Calculated properties

formula & case & method & remark & result \\
\hline
the reaction CH3CH(CH3)NCHCNC(CH2)CH3* → CH3CH(CH2)NCHCNC(CH2)CH3* + H* on Ni-terminated δ-Ni2Si(100) (axes b < a < c) & - & harmonic transition-state theory on rev-vdW-DF2 & this method missed its lab check on barriers & log10 k$_{f}$(200 °C) in s⁻¹ 4.2; log10 k$_{f}$(300 °C) in s⁻¹ 5.4; log10 k$_{f}$(400 °C) in s⁻¹ 6.4; log10 of the site-normalized backward rate constant in s⁻¹ at unit coverages, 300 °C 9.1 \\
reaction AlCpI2* → AlCpI* + I* on Al-terminated Al3Ta(110) & - & harmonic transition-state theory on rev-vdW-DF2 & this method missed its lab check on barriers & log10 k$_{f}$(200 °C) in s⁻¹ 10.0; log10 k$_{f}$(300 °C) in s⁻¹ 10.4; log10 k$_{f}$(400 °C) in s⁻¹ 10.7; log10 of the site-normalized backward rate constant in s⁻¹ at unit coverages, 300 °C 12.4; log10 of the reaction probability per incident gas molecule at 300 °C 0.0 \\
decomposition of adsorbed COOH to adsorbed CO and adsorbed OH on Co/Si-terminated CoSi(100) & - & harmonic transition-state theory on rev-vdW-DF2 & this method missed its lab check on barriers; the saddle is mainly another motion than the bond's breaking & log10 k$_{f}$(200 °C) in s⁻¹ 7.1; log10 k$_{f}$(300 °C) in s⁻¹ 8.2; log10 k$_{f}$(400 °C) in s⁻¹ 9.0; log10 of the site-normalized backward rate constant in s⁻¹ at unit coverages, 300 °C -3.3 \\
cyclo[CCCH(O)CHCHCH](ads) → CHCHCHCCCHO(ads) on Ru(10$\bar{1}$1) & - & harmonic transition-state theory on rev-vdW-DF2 & this method missed its lab check on barriers & log10 k$_{f}$(200 °C) in s⁻¹ 6.8; log10 k$_{f}$(300 °C) in s⁻¹ 8.0; log10 k$_{f}$(400 °C) in s⁻¹ 8.8; log10(k_−1/s⁻¹), reverse step, T = 300 °C -0.1 \\
reaction Rh(MeCp)(chd)* → Rh(cyclo[CH2CHCHCHCHCH])(MeCp)* + H* on Rh(111) & chd: 1,3-cyclohexadiene & harmonic transition-state theory on r2SCAN+rVV10//rev-vdW-DF2 & the same calculation in rev-vdW-DF2 missed its lab check on barriers; the slab's lower magnetic state isn't used & log10 k$_{f}$(200 °C) in s⁻¹ 5.7; log10 k$_{f}$(300 °C) in s⁻¹ 7.0; log10 k$_{f}$(400 °C) in s⁻¹ 7.8; log10 of the site-normalized backward rate constant in s⁻¹ at unit coverages, 300 °C -16.2; log10 of the reaction probability per incident gas molecule at 300 °C 0.0 \\
bond scission in Ta(NH)F* to give TaF* and NH* on the N-terminated ε-TaN(10$\bar{1}$1) slab & - & harmonic transition-state theory on RPBE//rev-vdW-DF2 & the saddle has no imaginary mode on a rigid slab & log10 k$_{f}$(200 °C) in s⁻¹ 3.4; log10 k$_{f}$(300 °C) in s⁻¹ 5.0; log10 k$_{f}$(400 °C) in s⁻¹ 6.1; log10 of the site-normalized backward rate constant in s⁻¹ at unit coverages, 300 °C 7.3 \\
the reaction SiBrCl* → SiCl* + Br* on Si-terminated HfSi(210) (axes b < c < a) & - & harmonic transition-state theory on optB88-vdW//rev-vdW-DF2 & the same calculation in rev-vdW-DF2 missed its lab check on barriers & log10 k$_{f}$(200 °C) in s⁻¹ 12.1; log10 k$_{f}$(300 °C) in s⁻¹ 12.2; log10 k$_{f}$(400 °C) in s⁻¹ 12.3; log10 of the site-normalized backward rate constant in s⁻¹ at unit coverages, 300 °C 9.7 \\
surface dissociation step CH$_{3}$CHCH$_{2}$* + * → CH$_{2}$CHCH$_{2}$* + H* on Co/Si-terminated CoSi$_{2}$(110) & - & harmonic transition-state theory on rev-vdW-DF2 & this method missed its lab check on barriers & log10 k$_{f}$(200 °C) in s⁻¹ 4.9; log10 k$_{f}$(300 °C) in s⁻¹ 6.3; log10 k$_{f}$(400 °C) in s⁻¹ 7.3; log10 of the site-normalized backward rate constant in s⁻¹ at unit coverages, 300 °C 9.3; log10 of the reaction probability per incident gas molecule at 300 °C -0.4 \\
elementary step hfac* + N$_{2}$H$_{4}$* → H(hfac)* + NH$_{2}$NH* over Ir(111) & Hhfac: hexafluoroacetylacetone (enol), hfac: hexafluoroacetylacetonate & harmonic transition-state theory on RPBE//rev-vdW-DF2 & a lower minimum lies just before the saddle & log10 k$_{fwd}$ (s⁻¹ per site, unit coverages) at 200 °C 12.4; log10 k$_{fwd}$ (s⁻¹ per site, unit coverages) at 300 °C 12.3; log10 k$_{fwd}$ (s⁻¹ per site, unit coverages) at 400 °C 12.2 \\
scission of CH$_{3}$CHNCH$_{3}$* into CH$_{3}$CNCH$_{3}$* and H* on Si-terminated MnP-type RhSi(011) (cell axes ordered b < a < c) & - & harmonic transition-state theory on r2SCAN+rVV10//rev-vdW-DF2 & the same calculation in rev-vdW-DF2 missed its lab check on barriers & log10 k$_{f}$(200 °C) in s⁻¹ 5.6; log10 k$_{f}$(300 °C) in s⁻¹ 6.8; log10 k$_{f}$(400 °C) in s⁻¹ 7.5; log10 of the site-normalized backward rate constant in s⁻¹ at unit coverages, 300 °C 5.9; log10 of the reaction probability per incident gas molecule at 300 °C 0.0 \\
elementary step CH$_{3}$CH$_{2}$OH* + Cl* → CH$_{3}$CH$_{2}$O* + HCl* on Mo(110) & - & harmonic transition-state theory on optB88-vdW//rev-vdW-DF2 & the same calculation in rev-vdW-DF2 missed its lab check on barriers & log10 k$_{fwd}$ (s⁻¹ per site, unit coverages) at 200 °C 1.2; log10 k$_{fwd}$ (s⁻¹ per site, unit coverages) at 300 °C 3.3; log10 k$_{fwd}$ (s⁻¹ per site, unit coverages) at 400 °C 4.8; log10 of the site-normalized backward rate constant in s⁻¹ at unit coverages, 300 °C 8.5 \\
surface dissociation step TiH(NH)F* + * → TiH(NH)* + F* on N/Ti-terminated TiN(100) & - & harmonic transition-state theory on optB88-vdW//rev-vdW-DF2 & the same calculation in rev-vdW-DF2 missed its lab check on barriers & log10 k$_{f}$(200 °C) in s⁻¹ -6.8; log10 k$_{f}$(300 °C) in s⁻¹ -3.4; log10 k$_{f}$(400 °C) in s⁻¹ -1.1; log10 of the site-normalized backward rate constant in s⁻¹ at unit coverages, 300 °C 6.7 \\
step in which adsorbed AlCl₂ and adsorbed NiCl₂ react to give adsorbed AlCl₃ and adsorbed NiCl on Al/Ni-terminated NiAl(110) & - & harmonic transition-state theory on optB88-vdW//rev-vdW-DF2 & the same calculation in rev-vdW-DF2 missed its lab check on barriers; the saddle is only one stage's, and another may be higher; DFT didn't follow the whole path & log10 k$_{fwd}$ (s⁻¹ per site, unit coverages) at 200 °C 9.5; log10 k$_{fwd}$ (s⁻¹ per site, unit coverages) at 300 °C 9.9; log10 k$_{fwd}$ (s⁻¹ per site, unit coverages) at 400 °C 10.2; log10 of the site-normalized backward rate constant in s⁻¹ at unit coverages, 300 °C 8.8 \\
adsorbed WCl$_{6}$ + adsorbed H → adsorbed WCl$_{5}$ + adsorbed HCl on Si-terminated tetragonal WSi$_{2}$(112) & - & harmonic transition-state theory on r2SCAN+rVV10//rev-vdW-DF2 & the same calculation in rev-vdW-DF2 missed its lab check on barriers; only an estimate, as no saddle converged & log10 k$_{fwd}$ (s⁻¹ per site, unit coverages) at 200 °C -1.2; log10 k$_{fwd}$ (s⁻¹ per site, unit coverages) at 300 °C 1.2; log10 k$_{fwd}$ (s⁻¹ per site, unit coverages) at 400 °C 2.9; log10 of the site-normalized backward rate constant in s⁻¹ at unit coverages, 300 °C 4.1 \\
decomposition of adsorbed CH$_{2}$OH to adsorbed CH$_{2}$ and OH over the Mo/N-terminated (001) surface of β-Mo$_{2}$N & - & harmonic transition-state theory on r2SCAN+rVV10//rev-vdW-DF2 & the same calculation in rev-vdW-DF2 missed its lab check on barriers; the program warned about an electronic state & log10 k$_{f}$(200 °C) in s⁻¹ 8.0; log10 k$_{f}$(300 °C) in s⁻¹ 8.9; log10 k$_{f}$(400 °C) in s⁻¹ 9.5 \\
Ru(CO)$_{4}$* dissociation to Ru(CO)$_{3}$* + CO* over the Ru/Si-terminated CsCl-type RuSi(110) slab & - & harmonic transition-state theory on RPBE//rev-vdW-DF2 & an earlier saddle may be higher; it probably has a faster way to split; no saddle was found on the path & log10 k$_{f}$(200 °C) in s⁻¹ 10.2; log10 k$_{f}$(300 °C) in s⁻¹ 10.8; log10 k$_{f}$(400 °C) in s⁻¹ 11.2; log10 of the site-normalized backward rate constant in s⁻¹ at unit coverages, 300 °C 7.1; log10 of the reaction probability per incident gas molecule at 300 °C 0.0 \\